Simulation summary

With HSE06, we obtain for Au on Al's site in wurtzite AlN (P63mc) (charge 0, spin 1, about C1 symmetry, nucleus: N with 3 Al at 1.87 to 1.88 Å and 1 Au at 2.17 Å, 2.17 Å from the atom with the most spin) an isotropic part of the nitrogen-14 hyperfine tensor of 11.6 MHz, a nitrogen-14 anisotropic hyperfine parameter (A∥ − a)/2 of 8.85 MHz, a ¹⁴N NQCC of 3.86 MHz, a nuclear quadrupole coupling asymmetry η of 0.08, an integrated spin magnetization in the atom's Voronoi volume of 0.369 electrons and a N_s↑ − N_s↓ in the atom's PAW sphere of 0.013 electrons.